Calculated properties

RPBE on rescaled rev-vdW-DF2 geometries run on outward B diffusion at the Si-terminated (101̄1) facet of hexagonal MoSi₂, areal density 1.4 B atoms/nm², from the strongest binding site no more than 2.15 Å below the surface to the strongest one on it (remark: not checked against measurements; not the effective barrier, as the route passes a lower minimum that would trap the atom) finished: ETS − EIS without zero-point energy = 0.75 eV